DFT results

With ωB97M-V/SMD//B3LYP-D4, we obtain for the first transition state in the aqueous oxidation of the Si-P bond of SiH2(OH)-PH2 (a cluster model of phosphorus-doped silicon) by peracetic acid with HF (3 further explicit waters, etchant at 1 mol/L, its parts already together, multistep oxidation; at this point: Si-O forms and H transfer) a Wiberg bond index (WBI) for the Si-P bond to the departing group of 0.96, an intrinsic atomic orbital (IAO) charge on the Si center of 0.98 e, an IAO charge q(P) of the leaving atom of -0.17 e and a Wiberg bond order (WBO) of the forming silicon–oxygen bond of 0.31.
Calculations on the third transition state in the aqueous oxidation of the Si-P bond of SiH2(OH)-PH2 (a cluster model of phosphorus-doped silicon) by H2SO5 (3 further explicit waters, etchant at 1 mol/L, its parts already together, multistep oxidation; at this point: Si-O forms and H transfer) with ωB97M-V/SMD//B3LYP-D4 yield a Wiberg bond index (WBI) for the Si-P bond to the departing group of 0.77, an intrinsic atomic orbital (IAO) charge on the Si center of 1.04 e, an IAO charge q(P) of the leaving atom of 0.92 e and a Wiberg bond order (WBO) of the forming silicon–oxygen bond of 0.31.